Calculated properties

At the GLLB-SC level, monoclinic MgSnZn2O4 (magnesium tin zinc oxide) in No. 8 shows a computed smallest direct gap of 3.120 eV.

In the lab, MgO3Ti (R-3) at ambient pressure shows a band gap of 3.7 eV (298 K). According to PBE0, geikielite (MgO3Ti) in No. 148 (at a pressure of 6 GPa) has a computed smallest direct gap of 6.114 eV.